Computed values

palladium at the Σ5 (210)[001] symmetric tilt grain boundary in fcc rhodium, most stable solute configuration, Γ = 1/0.81 atoms/nm²; r2SCAN meta-GGA; shortest Pd-Rh distance from the solute 2.79 Å; Bader charge of the Pd solute -0.10 e; Voronoi volume of the Pd solute 16.5 Å³